First-principles data

PdAuPb4Sb4 in C222, on the lattice of PdAuSn4Sb4 | DFT (PBEsol) | mean nearest-neighbour (NN) spacing 2.809 Å | average Pb-site bond length (4 nearest neighbors) 2.961 Å
tetragonal lithium indium oxide, biaxially strained by +2.4% in the (001) plane, cell otherwise fixed | DFT (PBE) | mean nearest-neighbour (NN) spacing 2.207 Å | shortest Li–X distance (X in the first shell) 2.248 Å | distance from Li to its farthest first-shell neighbor 2.248 Å
PdPt3Ge2Si2 in Pm, under uniaxial strain of +1.6% in the [100] direction, other dimensions fixed | r2SCAN meta-GGA | mean nearest-neighbour (NN) spacing 2.440 Å | shortest Pd–X distance (X in the first shell) 2.481 Å | distance from Pd to its farthest first-shell neighbor 2.965 Å
hafnium zirconium niobium nitride (Hf3ZrNb2N6) in P3m1, biaxially strained by -3% in the (0001) plane, cell otherwise fixed | DFT (PBE) | mean nearest-neighbour (NN) spacing 2.198 Å | shortest Hf–X distance (X in the first shell) 2.186 Å | distance from Hf to its farthest first-shell neighbor 2.231 Å
copper tin oxide (CuSnO2), free-standing 2D crystal, biaxially strained in plane by +0.75% | DFT (PBEsol) | mean nearest-neighbour (NN) spacing 2.009 Å | z_max − z_min of the atomic positions 1.502 Å | shortest Cu–X distance (X in the first shell) 1.932 Å | distance from Cu to its farthest first-shell neighbor 1.932 Å
Pt3Al4 in C2/m, on the lattice of Ni3Al4 | DFT (PBEsol) | mean nearest-neighbour (NN) spacing 2.406 Å | d_avg (Pt site to first-shell neighbours) 2.596 Å
GaAlAs2 in C222, +3% biaxial strain in the (010) plane, other dimensions held | DFT (PBE) | mean nearest-neighbour (NN) spacing 2.536 Å | shortest As–X distance (X in the first shell) 2.532 Å | distance from As to its farthest first-shell neighbor 2.549 Å
CuNa2Si2O6 in P21/c, cell parameters taken from Na2CuC2O6 | DFT (PBE) | mean nearest-neighbour (NN) spacing 1.781 Å | average Si-site bond length (3 nearest neighbors) 1.650 Å